Simulation summary

When AgCuGa$_{2}$Se$_{4}$ (I-4, #82) is calculated with DFT-HSE06, the V/N is 23.6 Å3/atom. When KTe (P6$_{3}$/mmc, #194) is calculated with DFT-r2SCAN, the density is 3.29 g cm⁻³, the E$_{compound}$ − E$_{competing}$ phases is -13 meV atom⁻¹ and the cohesive energy E$_{c}$ is 2.58 eV atom⁻¹. We ran DFT-HSE06 on F$_{4}$KLu (Cmcm, #63) and found that its calculated energy gap is 8.30 eV. When CaN$_{2}$Si (Pca2$_{1}$, #29) (gap: G0W0) is calculated with the Bethe-Salpeter equation (on r2SCAN's bands, from G0W0's gap), the calculated excitation energy of the lowest bright exciton (using the G0W0 quasiparticle gap) is 5.53 eV. When 2H-Te$_{2}$W is calculated with r2SCAN+rVV10, the ΔE$_{f}$ is -0.08 eV atom⁻¹. Experimentally, Te2W (Pmn21) has a formation enthalpy of -38 kJ/mol (single crystal, 298.15 K, fluorine combustion calorimetry). When olivine-type Ca$_{2}$GeS$_{4}$ is calculated with an independent-particle absorption spectrum (r2SCAN+rVV10, shifted to HSE06's gap), the birefringence (λ = 589 nm) is 0.068, the index of refraction at 589 nm is 2.18 and the calculated absorption onset relative to the band gap is 0.28 eV. We ran a calculation of effective masses (r2SCAN on HSE06+D3's structure, without spin-orbit coupling) on AsIn$_{3}$SSe$_{2}$ (Amm2, #38) and found that its direction-averaged hole mass is 0.85 m_0, its electron density-of-states effective mass is 0.13 m_0, its electron effective mass in the lightest direction is 0.12 m_0, its electron effective mass in the heaviest direction is 0.16 m_0, its vertical energy gap from the conduction band edge to the next band up is 0.81 eV and its hole DOS mass is 1.98 m_0. We ran r2SCAN+rVV10 on Na$_{2}$Se$_{4}$SiTl$_{2}$ (P2$_{1}$, #4) and found that its pressure dependence of the mean index of refraction d⟨n⟩/dP is 64.34 10⁻³ per GPa, its largest longitudinal-mode acousto-optic figure of merit is 246.38 10⁻¹⁵ s³/kg and its Brillouin figure (n⁷p²/ρv)_max is 2336 10⁻⁹ m² s/kg. We ran DFT (LDA) on HKRb$_{2}$S$_{3}$Si (Cm, #8) and found that its V/N is 24.2 Å3/atom. When Al$_{4}$CrH$_{5}$O$_{10}$ (Cm, #8) is calculated with r2SCAN+rVV10, the net magnetization is 0.00 μ_B/atom. When L21 Cu$_{2}$InLu is calculated with r2SCAN with the coupling to phonons, the r2SCAN Sommerfeld coefficient is 4.30 mJ/(mol K²). We ran DFT-r2SCAN on B$_{4}$HfMn (Cmmm, #65) and found that its largest site-resolved magnetic moment is 1.74 Bohr magnetons, its μ_0M_s is 0.00 T, its magnitude of the spin polarization at the Fermi level is 0.0 % and its energy of the lowest non-ferromagnetic order relative to the ferromagnetic state is -29 meV per magnetic atom.